DFT results

Within v2-sregTM, ScAlO3 perovskite (space group Pnma) is found to have a computed widest band gap in the vicinity of the Fermi level of 4.890 eV and a computed HOMO-LUMO energy gap ΔE$_{HL}$ of 4.890 eV.
Within r2SCAN, a neutral Cu interstitial in Ga3P2As (space group Cc) (36-atom cell, from the pure elements) is found to have a defect formation energy of 2.45 eV.
Within r2SCAN+rVV10, a Bi-for-S substitution (BiS) (next to 1 Co and 3 Cr) in cubic Cr$_4$CoGaS$_8$ (space group F$\bar{4}$3m, No. 216) (substitution level 1/32) is found to have a net spin magnetic moment per cell of 57 μ_B and a largest on-site spin moment of 3.088 μ_B.
orthorhombic Ti$_2$Ru(001) (space group Cmcm, No. 63) (thickness t = 11.0 Å) was studied in HISS, where its near-Fermi-level density of states (DOS, window half-width ≈ 0.2 eV) equals 0.585 states/eV per atom.
hexagonal MnRhAs (space group P6$_3$mc, No. 186) was studied in HSE06 (remark: doubtful: it includes the strain energy of another functional's geometry), where its formation energy equals -0.54 eV per atom.
Within rev-vdW-DF2, an atomically thin sheet of monoclinic WMo$_2$Se$_4$Te$_2$ (space group Cm, No. 8) (2-layer) (remark: doubtful) is found to have an electron affinity of 4.59 eV.
tetragonal Ta$_4$CuGa (space group P4/mcc, No. 124) was studied in PBEsol, where its near-Fermi-level density of states (DOS, window half-width ≈ 0.4 eV) equals 0.730 states/eV per atom.
triclinic Ca$_3$MgHg$_4$As$_4$ (space group P1, No. 1) was studied in PBEsol, where its mean atomic volume equals 24.5 Å3/atom.
orthorhombic ErCrO$_3$(100) (thickness t = 5.5 Å) was studied in SCAN+rVV10, where its ionisation energy equals 4.41 eV.
Within TM, orthorhombic ordered Mg$_{0.5}$Hg$_{0.5}$Se(100) (space group Pna2$_1$, No. 33) (thickness t = 11.1 Å) is found to have an ionisation energy of 5.83 eV.
hexagonal ordered Sc$_2$In$_{0.5}$Al$_{0.5}$(11$\bar{2}$0) (space group P$\bar{6}$m2, No. 187) (thickness t = 7.4 Å) was studied in PBEsol, where its computed bandgap energy equals 0.00 eV.
Within r2SCAN, cubic RhNiCuZn(110) (space group F$\bar{4}$3m, No. 216) (thickness t = 4.1 Å) is found to have a near-Fermi-level density of states (DOS, window half-width ≈ 0.2 eV) of 0.791 states/eV per atom, an electron spin polarization in an energy window around E$_F$ of -52.50 % and a largest on-site spin moment of 0.723 μ_B.
monoclinic Sc$_2$Zr$_2$Fe$_2$Si$_3$Ge (space group Cm, No. 8) was studied in MACE-MPA-0 (machine-learned potential), where its mean atomic volume equals 16.3 Å3/atom.
Within r2SCAN, a P-for-O substitution (PO) (next to 3 Sc and 1 Zn) in rhombohedral ScZnGaO$_4$ (space group R3m, No. 160) (substitution level 1/16) is found to have a computed widest band gap in the vicinity of the Fermi level of 1.037 eV and a computed HOMO-LUMO energy gap ΔE$_{HL}$ of 0.000 eV.
MgNi2O5 (space group C2221) was studied in HLE16, where its largest on-site spin moment equals 0.916 μ_B.
Within vdW-DF3-opt2, tetragonal Ba$_2$TeH$_2$(101) (space group I4/mmm, No. 139) (thickness t = 12.4 Å) is found to have an electron affinity of 1.39 eV.